## low-density a-InGaZnO4 model with ρ = 4.75 g·cm⁻³, O atom (of a hydroxyl; neighbours Zn at 2.00 Å (which has 3 O), Zn at 2.04 Å (5 O); H at 0.968 Å; 0.97 Å from the defect) at interstitial H (charge -1; as a hydroxyl; nearest metals Zn at 2.5 Å, Zn at 2.5 Å, Zn at 3.2 Å, Ga at 3.6 Å and In at 3.6 Å)
HSE06 ΔSCF on r²SCAN geometries results
remark: a learned potential made the glass; metals trap two of the electrons, and in HSE06 such forms are almost never as stable as charge +1; without the cell's charged background, about 0.2 eV higher per unit of positive charge
core-electron binding energy shift ΔCEBE of O 1s from the O mean in the defect-free film: 0.19 eV

## α-cristobalite SiO2(101) at a single-silanol coverage of 4.9 groups/nm², etch step (*O)3Si(SH) + HF(g) + H2O(g) → (*O)2SiF(SH) + *OH + H2O(g) (HF breaking the Si-O back bond, with H2O as the proton's relay), 1.63 nm² surface cell
r²SCAN+rVV10 results
remark: not checked against measurements
energy of co-adsorption of both molecules prior to reaction (exothermic negative): -1.41 eV
energy of reaction for infinitely separated reactants and products: 0.41 eV
ΔE on going from isolated reactants to isolated products at the preferred site among those tested: -0.49 eV
reaction energy from separated reactants to adsorbed products: -0.14 eV